Compound; Case; Functional; Remark; Highest-frequency Γ mode without LO–TO splitting [cm^-1]
B2 ruthenium monosilicide; +2.25% shear strain between [110] and [001]; DFT (PBEsol); without LO-TO splitting; 267